| Compound | Space group | Case | Theory | Remark | Result |
|---|---|---|---|---|---|
| amorphous 5:1:6 indium-gallium-zinc oxide | - | Zn atom (neighbours O at 1.93, 1.95 and 1.96 Å; H at 1.73 Å; nearest metal Zn at 3.00 Å; 1.73 Å from the defect) at an O vacancy holding one H (charge -1; as H on metal; the missing O was bonded to 2 In and 2 Zn; nearest metals Zn at 2.0 Å, In at 2.0 Å, Zn at 2.2 Å, In at 2.4 Å and Zn at 3.1 Å) | LAK ΔSCF on r²SCAN geometries | not checked against measurements; a learned potential made the glass; it may ionize in a larger cell; metals trap two of the electrons, and in HSE06 such forms are almost never as stable as charge +1; without the cell's charged background, about 0.2 eV higher per unit of positive charge | Zn 2p core-level binding energy shift relative to the Zn average in the defect-free film 0.01 eV |
| ZnInGaO4 (indium gallium zinc oxide) | R3m | substitutional Gd on the Zn site (Gd_Zn), modeled as ordered, q = +1 defects at 1E20/cm³, no phonon scattering by electrons or holes | PBEsol (partly with r²SCAN force constants) + T-matrix and Boltzmann transport | the same calculation in r2SCAN missed its lab check on dopants that give free carriers; the defect's scattering is probably a little low; the real, disordered material conducts heat much less well | average inverse relaxation time for phonon-defect scattering at 0.5 THz 0.11 ns⁻¹; average inverse relaxation time for phonon-defect scattering at 1 THz 2.8 ns⁻¹; average inverse relaxation time for phonon-defect scattering at 1.5 THz 43 ns⁻¹; average inverse relaxation time for phonon-defect scattering at 2 THz 150 ns⁻¹; average inverse relaxation time for phonon-defect scattering at 3 THz 71 ns⁻¹; average inverse relaxation time for phonon-defect scattering at 4 THz 46 ns⁻¹ |
| germanium (100)-(2×1) whose dimers each hold one SH and one hydrogen, with all SH on the same side of the row | - | etch step (*Ge)2(*GeH)Ge(SH) + H2O(g) + H2O(g) → (*Ge)(*GeH)Ge(OH)(SH) + *GeH + H2O(g) (H2O breaking the Ge-Ge back bond, with a second H2O as the proton's relay), initial-state site: d(Ge–S) = 2.26 Å, d(Ge–Ge) = 2.45, 2.46, 2.50 Å, cell area 1.28 nm² | RPBE//r²SCAN+rVV10 | r2SCAN+rVV10 missed its lab check on barriers | activation energy from the adsorbed state 2.23 eV; E_TS − E_separated reactants 2.09 eV; reverse activation barrier relative to the adsorbed products 0.90 eV |
| m-HfO2(-111) + 10.7 HCl nm⁻² (added to the bare surface) | - | recoil ejection of HCl from the surface, 0 K, 1.31 nm² cell, one trajectory, 0.4301 eV kick of HCl as one unit along the outward surface normal, not covalently bound, Cl 2.95 Å beneath the topmost atom | r²SCAN molecular dynamics | may be off, as the trajectory didn't conserve energy well | rise in potential energy 292.3 fs into the simulation 0.24 eV; rise in potential energy 347.8 fs into the simulation 0.26 eV; rise in potential energy 406.3 fs into the simulation 0.27 eV |
| an O vacancy holding one H in amorphous In-W oxide (In:W = 5:1) | - | mean over sites | HSE06 | a learned potential made the glass; not checked against measurements; in r2SCAN it would probably ionise first at some sites | lowest elementary-step barrier for H leaving a metal to become a hydroxyl, charge +1 1.15 eV; E_a,min of a single metal-to-metal H hop, q = +1 1.26 eV |
| breaking of the silicon–nitrogen bond of Si(CH3)(NH2)2-NHSiH3, a cluster mimicking SiCN, by the F⁻ anion with the NH4⁺ cation in water | - | associative route in 1 M pre-associated etchant with 3 extra explicit solvent waters, an alternative to the lowest-lying route located | r²SCAN-D4/SMD//B3LYP-D4 | this method missed its lab check; ωB97M-V's Si-N barriers are far below those from measured etch rates | Δ‡G at 25 °C (greatest increase from the reactants or any preceding local minimum) 81.3 kJ mol⁻¹ |
| bare amorphous Al2O3 | - | one impact of a neutral 35 eV Ar atom, incident along the normal, aimed at a point 0.1 Å from the highest atom, which is O, on a line that passes 0.10 Å from O at the top and 1.49 Å from Al 0.5 Å below the top, slab at 0 K | r²SCAN molecular dynamics | not checked against measurements; one trajectory, not a mean; a learned potential made the glass | outgoing angle of the reflected argon atom with respect to the surface normal 30 degrees; change in flight direction of the Ar projectile on reflection 150 degrees |
| polar Pca2₁ Hf0.5Zr0.5O2 containing Sc on 12.5% of cation sites together with compensating O-site vacancies on 3.12% of O sites | - | epitaxially strained to the (111) plane of the polar phase at +2% biaxial strain, in its own lowest-energy orientation, single Hf14Zr14Sc4O62 SQS | r2SCAN | not checked against measurements; the best-oriented polar phase is strongly distorted | shortest pseudocubic lattice parameter 5.096 Å; intermediate edge length of the pseudocubic cell 5.125 Å; longest cell edge in the pseudocubic setting 5.277 Å |
| amorphous In-Ga oxide (In:Ga = 1:2) | - | Ga atom (bonded to 4 O; 3.61 Å from the defect) at interstitial H (charge -1; as H on metal; nearest metals Ga at 1.8 Å, In at 2.0 Å, In at 2.1 Å, Ga at 3.0 Å and Ga at 3.6 Å) | r2SCAN | not checked against measurements; a learned potential made the glass; usually not the lowest form at this charge; without the cell's charged background, about 0.2 eV higher per unit of positive charge; with the core hole its sign may differ | initial-state gallium 1s core-electron binding energy minus its mean value in the film without defects -0.23 eV; initial-state contribution to the Ga 1s binding energy shift, referenced to the same atom with no defect present -0.14 eV |
| monoclinic ZrO2 | P21/c | F on O's site next to Y on Zr's site, charge -1, spin 1/2, on the O site with 3 Zr at a mean 2.09 Å, about C1 symmetry | r²SCAN on HSE06 geometries | - | net unpaired spin on all fluorine atoms combined 0.01 electrons; net unpaired spin on all oxygen atoms combined 0.30 electrons; net unpaired spin on all yttrium atoms combined 0.00 electrons; net unpaired spin on all zirconium atoms combined 0.69 electrons |
| one excess Fe atom in organosilicate low-k dielectric (SiCOH) with 1/4 of bridges as CH2 | - | charge state q = -1, lowest-energy site per supercell, averaged over supercells | r2SCAN | this method missed its lab check; the glass is a bond-switching model | nearest-neighbor distance of Fe 1.65 Å |
| reaction Cu(P(CH3)3)(acac)* → Cu(acac)* + P(CH3)3* on Al-terminated θ-CuAl2(001) precovered with 5.5 C2H5 per nm² | - | 1.83 nm² cell, acac: acetylacetonate | rev-vdW-DF2 | this method missed its lab check on clean surfaces' barriers; the surface itself rearranges; the layer rearranges into a higher form than its reference, and a lower one may exist; a lower path, on which other bonds change too, may exist; it binds differently on the clean surface; the clean surface's value is doubtful | transition-state energy relative to that on the clean surface, both referenced to the gas phase 2.94 eV |
| clean GaN(10-10) | - | ordered monolayer of the carboxylic acid C13H26O2 (R-COOH → RCOO* + H*, R = dodecyl, H* on a surface anion), 2-molecule cell, 2.43 molecules/nm² | r²SCAN+rVV10 on rev-vdW-DF2 geometries | not checked against measurements | average reaction energy per adsorbate (uncoated surface and gas as reference, negative = favourable) -4.58 eV |
| hexagonal La2O3 | P-3m1 | Si on La's site next to Y on La's site, charge 0, spin 1/2, about Cs symmetry, nucleus: La with 7 O at 2.35 to 2.76 Å, 3.98 Å from the atom with the most spin, mean of 2 alike | HSE06 | this charge is never the stable one; the isotropic part lacks core polarization | ¹³⁹La isotropic hyperfine coupling constant 25.3 MHz; lanthanum-139 axial hyperfine parameter b (with A∥ = a + 2b) -0.45 MHz |
| reactant complex of the gas-phase ligand exchange Al(CH3CH(CH3)O)(CH3)2 + SiCl(CH3)3 → Al(CH3)2Cl + Si(CH3)3(OCH(CH3)2) | - | multiplicity: singlet | ωB97X-D3(BJ) | - | d(Al–O) for the bond broken by the reaction 1.73 Å; Al-O Mayer bond order (bond broken by the reaction) 1.01; d(Si–Cl) for the bond broken by the reaction 2.13 Å; Si-Cl Mayer bond order (bond broken by the reaction) 0.89; r_Al–Cl (bond formed during the reaction) 2.57 Å; Mayer bond order of the Al–Cl bond formed in the reaction 0.32 |
| second intermediate of Ge-O bond breaking in the aqueous etching of GeO by HCl (modeled with the Ge(OH)-OGeOH cluster) | - | 3 further explicit waters, etchant at 1 mol/L, its parts already together, associative path; at this point: adduct | B3LYP-D4/C-PCM | - | Ge–O(leaving group) distance 1.861 Å |
| amorphous Ga-Zn oxide (Ga:Zn = 2:1) | - | O atom (neighbours Ga at 1.81 Å (which has 4 O), Ga at 1.86 Å (4 O), Zn at 1.91 Å (4 O)), defect-free, quenched sample 7, 1 eV broadening, energy scale calibrated to ZnO's measured peak | r²SCAN with a full core hole | not checked against measurements; a learned potential made the glass | maximum cross-section σ_max of the 1st of 2 O K-edge absorption peaks 1.39 Mb; cross section at the 2nd of 2 maxima in the O K-edge NEXAFS 0.56 Mb |
| Ti(CH3)2* → Ti(CH2)(CH3)* + H* on the Si/Ti-terminated C54-TiSi2(131) surface (lattice parameters a < b < c) | - | - | harmonic transition-state theory on optB88-vdW//rev-vdW-DF2 | the same calculation in rev-vdW-DF2 missed its lab check on barriers; the barrier may be too low, as DFT didn't follow the whole path | decadic logarithm of the forward rate coefficient in s⁻¹ at 200 °C 3.0; decadic logarithm of the forward rate coefficient in s⁻¹ at 300 °C 4.7; decadic logarithm of the forward rate coefficient in s⁻¹ at 400 °C 5.9; log₁₀(k_−1/s⁻¹), reverse step, per site with θ = 1 for each reacting adsorbate, T = 300 °C 8.4 |
| Mg segregated at the Σ9 (114)[1-10] symmetric tilt grain boundary in fcc Rh | - | one segregated atom for every 1.23 nm² of boundary | RPBE | only its sign in r2SCAN was checked against measurements; the fracture surfaces are metastable | solute-induced change in the work of separation per solute atom in the Rice-Wang model, solute staying where cleavage leaves it (negative = embrittling) 0.24 eV |
| (CH3)2NNH2* → N(CH3)2* + NH2* on NH-precovered Mo(110) (10.7 NH/nm²) | - | supercell area of 1.12 nm² | rev-vdW-DF2 | this method missed its lab check on clean surfaces' barriers; further bonds break past the saddle | transition-state energy relative to the adsorbed reactant 0.73 eV |
| Cu substituted on the Si site at the CoSi2 (fluorite) Σ3 (112)[1-10] symmetric tilt boundary | - | areal solute density 0.96 atoms/nm² | PBEsol + Landauer transport | the same calculation in r2SCAN missed its lab check on pure metals' clean boundaries; may not be converged | impurity-induced excess boundary resistance (resistance × area) 0.050 fΩ m²; RA product 1.65 fΩ m²; average electron reflection coefficient 57.4 %; specific Landauer conductance (per unit area) 0.3480 ×10¹⁵ S/m² |
| MgO (magnesia) | Fm-3m | N–vacancy defect pair (N_O–V_Mg), +1 charge state, spin-1, near-Cs symmetry | DD-PBE0 on HSE06 geometries | such values missed their lab check; not corrected for spin contamination | electron spin dipole-dipole part of the fine-structure parameter D 43188 MHz; unsigned ZFS E value (electron spin dipolar term only) 179 MHz |
| shorted metal/ferroelectric/metal capacitor with P4mm PbTiO3 (001) on SrO-ended SrRuO3(001) (bottom) and under SrO-ended SrVO3(001) (top) | - | 17 cation planes thick, ending in TiO2, cubic perovskite SrRuO3 and cubic perovskite SrVO3 strained to fit the film, abrupt single-domain model, polarized away from the top interface, planes counted from the interface that the polarization points away from | r²SCAN+rVV10 | not checked against measurements | mean net Bader charge on the cations of cation layer 1 2.30 e; mean net Bader charge on the cations of cation layer 2 1.43 e; mean net Bader charge on the cations of cation layer 3 2.31 e; mean net Bader charge on the cations of cation layer 4 1.44 e; mean net Bader charge on the cations of cation layer 5 2.31 e; mean net Bader charge on the cations of cation layer 6 1.44 e |
| gaseous Fe(CO)3(PF3) | - | name: tricarbonyl(trifluorophosphine)iron | ωB97M-V//ωB97X-D3(BJ) | not checked against measurements | anion vertical detachment energy 2.98 eV |
| Cl/GaAs(110) (single adatom, bare surface) | - | - | PBEsol | not checked against measurements | adsorption energy relative to the free atom (negative = bound) -2.728 eV |
| near-interface Ge dangling bond (back bonds: 2 Ge, 1 O) in SiO2 on Ge(001) | - | 0.6 Å into the Ge from interface 1, total charge 0, reaction: Ge• + HCl → Ge-Cl + H | r²SCAN+rVV10 | one path at one site in one model; the released atom ends up bonded, not free; an end point may not be fully relaxed; may include a change elsewhere in the stack; the path dips below its start; not checked against measurements | E_IS − E(DB⁰) − E(HCl, gas) 0.14 eV |
| gas-phase ligand-exchange reaction TaI5 + GeH4 → TaHI4 + GeH3I | - | - | ωB97M-V//ωB97X-D3(BJ) | - | ratio of the Eckart tunneling-corrected to the uncorrected rate constant for the highest TS at 100 °C 1; ratio of the Eckart tunneling-corrected to the uncorrected rate constant for the highest TS at 200 °C 1; ratio of the Eckart tunneling-corrected to the uncorrected rate constant for the highest TS at 300 °C 1; ratio of the Eckart tunneling-corrected to the uncorrected rate constant for the highest TS at 400 °C 1 |
| β-silicon nitride | P63/m | interstitial B (B_i), at the chemical-potential limit giving the lowest formation energy, Δμ(B) = -0.51 eV (elemental reference) | r²SCAN with HSE06 band edges | a lower state may be missing; the guest may have taken a host atom's site; not checked against measurements | formation energy at the VBM for charge state -3 18.91 eV |
| F-43m SiGe host with oxygen incorporated at 1.56% of the germanium lattice positions (3.7×10²⁰ cm⁻³) | - | ordered alloy, periodic array of neutral dopants, at the undoped r2SCAN lattice, site symmetry mm2, no spin-orbit coupling | TASK on r²SCAN geometries | not checked against measurements | dopant scattering strength for electrons 0.04 eV from the band edge at scattering vector 0.57 Å⁻¹, as rms matrix element times cell volume 15 eV Å³ |
| gaseous Te(OMe)2 | - | name: dimethoxotellurium | binary-encounter-Bethe (BEB) theory on G0W0 levels//ωB97X-D3(BJ) | not checked against measurements | electron-impact TICS at 10 eV 0.529 Å²; electron-impact TICS at 12 eV 1.27 Å²; electron-impact TICS at 15 eV 2.84 Å²; electron-impact TICS at 20 eV 5.93 Å²; electron-impact TICS at 30 eV 10.4 Å²; electron-impact TICS at 50 eV 14.0 Å² |
| RuTi | Pm-3m | Si diffusing by the vacancy mechanism, substitutional on the Ti site, paired with V_Ti | optB86b-vdW on r²SCAN geometries | not checked against measurements; an upper bound; activation energies built on it missed their lab check | migration barrier in all three dimensions 2.64 eV; peak energy of the highest impurity–vacancy exchange step, measured from the most strongly bound impurity–vacancy pair 1.76 eV |
| initially bare Si(100), with buckled dimers (p(2×2)), after adding 10.2 Cl per nm² | - | one impact of a neutral 35 eV Ar atom, incident along the normal, on a line that passes 1.55 Å from Cl 0.7 Å below the top and 1.81 Å from Cl 1.9 Å below the top, slab at 0 K, depths below the host's highest atom, negative above it | r²SCAN molecular dynamics | one trajectory, not a mean | projectile depth d(t = 1 fs) -2.65 Å; projectile depth d(t = 6 fs) -2.00 Å; projectile depth d(t = 11 fs) -1.35 Å; projectile depth d(t = 16.1 fs) -0.71 Å; projectile depth d(t = 21.5 fs) -0.07 Å; projectile depth d(t = 27.4 fs) 0.56 Å |